DFT results

Calculations on O6 Ra2 Sb1 Tl1 (Fm-3m) with hybrid DFT (HSE06) yield a calculated minimum direct band gap of 0.75 eV, a calculated E_gap with SO coupling of 0.74 eV and a calculated minimum direct band gap with spin-orbit coupling of 0.74 eV. Calculations on C12H19N3O4 (Pc) with hybrid DFT (HSE06) yield a calculated minimum direct band gap of 2.88 eV and a calculated E_gap with SO coupling of 2.80 eV. Calculations on Ba1 O6 Pd1 Te1 (P312) with hybrid DFT (HSE06) yield a calculated minimum direct band gap of 3.32 eV, a calculated E_gap with SO coupling of 3.27 eV and a calculated minimum direct band gap with spin-orbit coupling of 3.27 eV. Calculations on B2 F10 H1 Y1 (P21/m) with hybrid DFT (HSE06) yield a calculated minimum direct band gap of 10.27 eV and a calculated E_gap with SO coupling of 10.25 eV. With GW (G₀W₀@r2SCAN), we obtain for Ag2ZnAlF7 (Imma) a calculated minimum direct band gap of 5.52 eV, a Z(VBM) of 0.81, a quasiparticle weight at the conduction band minimum of 0.86, a calculated E_gap with SO coupling of 5.40 eV and a calculated minimum direct band gap with spin-orbit coupling of 5.45 eV. With hybrid DFT (HSE06), we obtain for Ag1 Sc1 Se4 Sn1 (Imma) a calculated minimum direct band gap of 0.21 eV, a calculated E_gap with SO coupling of 0.11 eV and a calculated minimum direct band gap with spin-orbit coupling of 0.11 eV. Calculations on KMg2ReN4 (Pmn21) with hybrid DFT (HSE06) yield a calculated minimum direct band gap of 3.76 eV, a calculated E_gap with SO coupling of 3.47 eV and a calculated minimum direct band gap with spin-orbit coupling of 3.71 eV. Calculations on Th3AsN3 (R-3) with hybrid DFT (HSE06) yield a calculated minimum direct band gap of 1.09 eV, a calculated E_gap with SO coupling of 1.00 eV and a calculated minimum direct band gap with spin-orbit coupling of 1.06 eV.